Simulation summary

a 5-atom Co cluster on bare MgO(100), lowest form found, unreacted with the surface by r²SCAN+rVV10 (remark: this method missed its lab check; the reference is hcp Co, though this method puts fcc lower) → E_form per atom (vs. bulk metal) 2.06 eV
cluster of 3 Mo atoms on freestanding single-layer MoS₂ with one S vacancy per 16 top-layer S sites, most favorable adsorption geometry found, cluster unreacted with the surface by r²SCAN+rVV10 (remark: this method missed its lab check; rests on an intact structure that is metastable against reacting with the surface; the flat form isn't level) → E_form per atom (vs. bulk metal) 2.51 eV, E_b = (E_slab + n E_atom − E_cluster/slab)/n 3.48 eV
supported Pt_5 cluster on bare m-HfO₂(-111), most favorable adsorption geometry found, cluster unreacted with the surface by rev-vdW-DF2 (remark: the same calculation in r2SCAN+rVV10 missed its lab check) → E_form per atom (vs. bulk metal) 1.56 eV, dissociation energy into adsorbed 3-atom and 2-atom clusters 2.14 eV
Mo6 cluster adsorbed on clean RuO₂(110), most favorable adsorption geometry found, cluster unreacted with the surface by GGA-PBEsol (remark: the same calculation in r2SCAN+rVV10 missed its lab check; a larger cell may hold a lower, longer shape; rests on an intact structure that is metastable against reacting with the surface; the slab's magnetism may be an artefact; the flat form may be barely stable, or a saddle; the flat form isn't level) → E_form per atom (vs. bulk metal) 0.91 eV, E_b = (E_slab + n E_atom − E_cluster/slab)/n 6.21 eV, dissociation energy into adsorbed 3-atom and 3-atom clusters -0.82 eV
Ti_4 on Si(111):CH₃, one CH₃ per outermost Si atom, most favorable adsorption geometry found, cluster unreacted with the surface by r²SCAN+rVV10 (remark: this method missed its lab check; a much lower form may have been missed; rests on an intact structure that is metastable against reacting with the surface) → E_form per atom (vs. bulk metal) 2.85 eV, E_b = (E_slab + n E_atom − E_cluster/slab)/n 2.03 eV, dissociation energy into adsorbed 2-atom and 2-atom clusters 1.28 eV
Cu4 cluster adsorbed on clean InP(110), most favorable adsorption geometry found, cluster unreacted with the surface by r²SCAN+rVV10 (remark: this method missed its lab check; an atom lies within the surface; rests on an intact structure that is metastable against reacting with the surface) → E_form per atom (vs. bulk metal) 0.85 eV, E_b = (E_slab + n E_atom − E_cluster/slab)/n 3.29 eV, dissociation energy into adsorbed 2-atom and 2-atom clusters 0.35 eV
3-atom Ru nanocluster on the clean (10-10) face of wurtzite-type ZnO, most favorable adsorption geometry found, cluster unreacted with the surface by r²SCAN+rVV10 (remark: this method missed its lab check; the flat form isn't level) → E_form per atom (vs. bulk metal) 2.84 eV, E_b = (E_slab + n E_atom − E_cluster/slab)/n 3.83 eV
Ru_4 cluster on the bare TiN(111) surface with Ti as the outermost layer, most favorable adsorption geometry found, cluster unreacted with the surface by GGA-PBEsol (remark: the same calculation in r2SCAN+rVV10 missed its lab check; includes a change of the slab's own moment; a larger cell may hold a lower, longer shape; the slab's magnetism may be an artefact) → E_form per atom (vs. bulk metal) 0.40 eV, E_b = (E_slab + n E_atom − E_cluster/slab)/n 7.37 eV, dissociation energy into adsorbed 2-atom and 2-atom clusters -0.02 eV